Simulation summary

1. trigonal Ga₂NP (11-20) surface (No. 156), thickness t = 5.3 Å: PBE+D3(BJ) computed electronic band gap 0.98 eV
2. trigonal Hf₄Al₂CN (11-20) surface (No. 164), thickness t = 4.8 Å: DFT (PBE) work function Φ 3.61 eV
3. hexagonal HfFeGe (10-10) surface (No. 189), thickness t = 5.6 Å: DFT (PBEsol) mean nearest-neighbour (NN) spacing 2.508 Å, film thickness measured between the outermost atomic centers 4.411 Å, minimum interatomic distance 2.384 Å
4. ThCr2Si2-type BaPd2As2 (I4/mmm), (100) surface, 4.5 Å film: DFT (PBE) mean nearest-neighbour (NN) spacing 2.632 Å, film thickness measured between the outermost atomic centers 2.428 Å, minimum interatomic distance 2.515 Å
5. monoclinic Ge₂STe (No. 8), I_S center, -2% biaxial strain in the (100) plane ({0001} of the parent hexagonal lattice), 25% I doping: DFT-LDA computed widest DOS gap near the Fermi level EF 0.468 eV, computed energy separation between the highest filled and lowest empty states 0.000 eV
6. rhombohedral YLuSc₂O₆ (No. 146): DFT (PBEsol) shear modulus (VRH average) 73.99 GPa, Hill-averaged Young's modulus 193.5 GPa, elastic stiffness c11 298.8 GPa, elastic stiffness c12 149.7 GPa, elastic stiffness c13 109.2 GPa, elastic stiffness c33 212.3 GPa
7. B1 HfN (110) surface, thickness t = 7.9 Å: DFT (PBEsol) surface formation energy 3.09 J m-2
8. tetragonal CrCo (110) surface (No. 123), thickness t = 5.2 Å: DFT (PBE) (remark: doubtful) density of states N(E) averaged over approximately EF ± 0.2 eV 1.602 states/eV per atom
9. trigonal ScGe₂SbSe₅ (No. 156), sheet, thickness 1 layer: HSEsol computed electronic band gap 1.06 eV
10. orthorhombic SrLaSn₈ (No. 38): DFT (PBEsol) ΔHf -0.45 eV atom⁻¹
11. tetragonal Hf₃TiCN₃ (No. 99): PET-OMAD-S (machine-learned potential) ΔHf -1.72 eV atom⁻¹
12. B2 IrAl (No. 221), neutral Al_Ir center, 32-atom supercell, Al-rich conditions: DFT (PBEsol) formation energy E_f 0.23 eV
13. LaAgO2 (R-3m), (11-20) surface, 5.8 Å film: HSE06@PBE ionization energy 5.03 eV
14. monoclinic Sn₂Si₃C₂Ge₃ (No. 8), neutral Ge_Sn center (4-fold site), 30-atom simulation cell, with respect to the elemental phases: r2SCAN meta-GGA (remark: doubtful: it includes the strain energy of another functional's geometry) formation energy E_f -0.98 eV
15. NaCl-type LuS, Ti_Lu center, 1 out of 16: r2SCAN meta-GGA density of states N(E) averaged over approximately EF ± 0.4 eV 0.390 states/eV per atom, spin polarization near EF 3.25 %
16. body-centered tetragonal In (001) surface, thickness t = 11.3 Å: DFT-LDA work function Φ 4.22 eV [measured: In (I4/mmm): work function 4.1 eV (approximate)]
17. rhombohedral NaLiNb₂O₆ (No. 146): DFT (PBEsol) average high-frequency dielectric constant 5.365, mean long-wavelength refractive index 2.316, optical anisotropy Δn (ne − no) -0.058
18. rhombohedral PbBrI (No. 160), sheet, N = 2 layers: rev-vdW-DF2 (remark: doubtful) ionization energy 6.96 eV
19. Ta2O5 (Cmmm), (010) surface, 19.7 Å film: WC (remark: doubtful: it includes the strain energy of another functional's geometry) surface formation energy 0.78 J m-2
20. orthorhombic KO₄Cl: HSE06@PBE computed electronic band gap 7.86 eV [measured: band gap 6.0 eV (approximate value)]
21. trigonal Zn₃SSe₂ (11-20) surface (No. 156), thickness t = 4.0 Å: HSE06@PBE computed electronic band gap 3.55 eV
22. cubic Si₇Ge (No. 215): PET-OMat-S (machine-learned potential) ΔHf 0.01 eV atom⁻¹
23. rhombohedral MgHgSe₂ (11-20) surface (No. 160), thickness t = 6.4 Å: r2SCAN+D3(BJ) ionization energy 5.86 eV
24. PtCu5 (P-3m1), (10-10) surface, 6.8 Å film: DFT (PBEsol) work function Φ 4.84 eV